DFT results

N substituting for C (site 5 of 7) in Ti3TaNb3C7 (R3m) (4.76% N) was studied in DFT (PBEsol), where its mean density of states in a window of roughly ±0.4 eV centred on EF equals 0.305 states/eV per atom. Within DFT (PBEsol), a neutral interstitial helium atom (He_i) in YGa3 (C2/m) (supercell size: 36 atoms) is found to have a mean density of states in a window of roughly ±0.4 eV centred on EF of 0.320 states/eV per atom. A gadolinium atom occupying a niobium lattice site (GdNb) (12-fold site) in Nb5Se4 (I4/m) (1 out of 15) was studied in DFT (PBEsol), where its mean density of states in a window of roughly ±0.4 eV centred on EF equals 0.583 states/eV per atom, its spin polarization near the Fermi level equals -2.74 %, its total spin moment ms of the cell equals 6.981 Bohr magnetons and its highest spin magnetic moment among all atomic sites equals 6.939 Bohr magnetons. The neutral strontium vacancy (VSr) in SrFeRhAs2 (I-4m2) (supercell size: 25 atoms) was studied in DFT-LDA, where its mean density of states in a window of roughly ±0.4 eV centred on EF equals 0.507 states/eV per atom. Hf2NbMn3 (P4/mmm) was studied in r2SCAN meta-GGA, where its mean density of states in a window of roughly ±0.4 eV centred on EF equals 0.725 states/eV per atom, its spin polarization near the Fermi level equals -30.76 % and its highest spin magnetic moment among all atomic sites equals 2.921 Bohr magnetons. SrPdGa (P-62m) was studied in mBEEF, where its mean density of states in a window of roughly ±0.4 eV centred on EF equals 0.488 states/eV per atom. Ca3Ru4Ga4 (I-43m) was studied in r2SCAN+SOC, where its mean density of states in a window of roughly ±0.4 eV centred on EF equals 0.572 states/eV per atom. Sc20TaGe11 (Amm2) was studied in mBEEF, where its mean density of states in a window of roughly ±0.4 eV centred on EF equals 0.656 states/eV per atom. Within DFT-LDA, Hf2CN (Pmm2) is found to have a mean density of states in a window of roughly ±0.4 eV centred on EF of 0.206 states/eV per atom. An antimony atom occupying an aluminum lattice site (SbAl) (site 1 of 3) in MoAl5 (P6_322) (1 out of 30) was studied in DFT-LDA, where its mean density of states in a window of roughly ±0.4 eV centred on EF equals 0.234 states/eV per atom. A neutral interstitial fluorine atom (F_i) in In2AlSb3 (Pmmn) (supercell size: 24 atoms) was studied in HSE06 hybrid DFT, where its mean density of states in a window of roughly ±0.4 eV centred on EF equals 0.282 states/eV per atom. β-zirconium monosilicide (Cmcm) was studied in r2SCAN+SOC, where its mean density of states in a window of roughly ±0.4 eV centred on EF equals 0.317 states/eV per atom. A germanium atom occupying a carbon lattice site (GeC) (site 7 of 7) in TaSi6C7 (R3m) (14.3% Ge-doped) was studied in GFN1-xTB (tight binding), where its mean density of states in a window of roughly ±0.4 eV centred on EF equals 0.252 states/eV per atom. Ti3CuGa3 (C2/m) was studied in r2SCAN meta-GGA, where its mean density of states in a window of roughly ±0.4 eV centred on EF equals 0.666 states/eV per atom. Within HSE06 hybrid DFT, Y3PdAg2 (P-3m1) is found to have a mean density of states in a window of roughly ±0.4 eV centred on EF of 0.558 states/eV per atom. Within DFT (PBEsol), a cadmium atom occupying an aluminum lattice site (CdAl) (3-fold site) in PdAl3 (P2_1/m) (2.08% Cd-doped) is found to have a mean density of states in a window of roughly ±0.4 eV centred on EF of 0.266 states/eV per atom. Hf3Ru4Ge (Pmmm) was studied in optB88-vdW, where its mean density of states in a window of roughly ±0.4 eV centred on EF equals 0.325 states/eV per atom. The neutral nitrogen self-interstitial (N_i) in Ti4SnN2O (P-6m2) (supercell size: 32 atoms) was studied in TM, where its mean density of states in a window of roughly ±0.4 eV centred on EF equals 0.475 states/eV per atom. Within DFT (PBEsol), a neutral palladium-on-vanadium antisite (Pd_V) in VPd5Au2 (I4/mmm) (supercell size: 32 atoms) (remark: doubtful: it relaxed to a cell whose proportions differ from the given one's by over 8%) is found to have a mean density of states in a window of roughly ±0.4 eV centred on EF of 0.903 states/eV per atom. An aluminum atom occupying a copper lattice site (AlCu) (12-fold site) in η-Ti3Cu3O (1 out of 12) was studied in r2SCAN meta-GGA (remark: doubtful: the average over energy may be far from the value at the Fermi level itself, and can even change the other way), where its mean density of states in a window of roughly ±0.4 eV centred on EF equals 0.833 states/eV per atom. Within GAM, ScIn2S4 (C2/m) is found to have a mean density of states in a window of roughly ±0.4 eV centred on EF of 0.478 states/eV per atom. A neutral Hf-on-Al antisite (site 3 of 4) in ScHf2Al9 (P4/mmm) (24-atom cell) was studied in HSE03, where its mean density of states in a window of roughly ±0.4 eV centred on EF equals 0.324 states/eV per atom. Within BEEF-vdW, Ti5Co4Pd (P4/mmm) is found to have a mean density of states in a window of roughly ±0.4 eV centred on EF of 1.090 states/eV per atom, a spin polarization near the Fermi level of 22.38 % and a highest spin magnetic moment among all atomic sites of 0.867 Bohr magnetons. Within r2SCAN meta-GGA, O substituting for F (2-fold site) in AgBF5 (P4/n) (5% O) is found to have a mean density of states in a window of roughly ±0.4 eV centred on EF of 0.266 states/eV per atom.